First-principles data

[r2SCAN] InTiHfN (P-3m1): modulus of rigidity (G) = 101 GPa, elastic modulus (E) = 247 GPa
[r2SCAN+rVV10] SnCdLi2Se4 (Pmn21): modulus of rigidity (G) = 13 GPa, elastic modulus (E) = 35 GPa
[PBEsol] Sc3SbSe2 (C2/c): modulus of rigidity (G) = 45 GPa, elastic modulus (E) = 114 GPa
[r2SCAN] Mn4Zr3Ge4 (Immm): modulus of rigidity (G) = 76 GPa, elastic modulus (E) = 185 GPa
[r2SCAN+rVV10] Be2PN3 (Cmc21): modulus of rigidity (G) = 195 GPa, elastic modulus (E) = 459 GPa
[r2SCAN] VScO4 (Cmcm): modulus of rigidity (G) = 50 GPa, elastic modulus (E) = 128 GPa
[r2SCAN+rVV10] AgBC4N4 (P-43m): modulus of rigidity (G) = 2 GPa, elastic modulus (E) = 6 GPa
[r2SCAN] Fe6Si2B (P-62m): modulus of rigidity (G) = 105 GPa, elastic modulus (E) = 269 GPa
[r2SCAN+U] Mg3FeO4 (C2/m): modulus of rigidity (G) = 96 GPa, elastic modulus (E) = 241 GPa
[r2SCAN] MgCd2ZnTe4 (I-42m): modulus of rigidity (G) = 16 GPa, elastic modulus (E) = 42 GPa
[r2SCAN] ScCu2Se3 (C2/m): modulus of rigidity (G) = 20 GPa, elastic modulus (E) = 53 GPa
[r2SCAN] Ir3S8 (R-3): modulus of rigidity (G) = 89 GPa, elastic modulus (E) = 216 GPa
[r2SCAN+rVV10] Zr3GeO8 (I-42m): modulus of rigidity (G) = 69 GPa, elastic modulus (E) = 189 GPa
[r2SCAN] Cu4Ni3 (I4/mmm): modulus of rigidity (G) = 73 GPa, elastic modulus (E) = 194 GPa
[r2SCAN] Cu3Ni3Ti2 (R32): modulus of rigidity (G) = 57 GPa, elastic modulus (E) = 155 GPa
[r2SCAN+rVV10] ZnCd2MgSe4 (I-4): modulus of rigidity (G) = 18 GPa, elastic modulus (E) = 49 GPa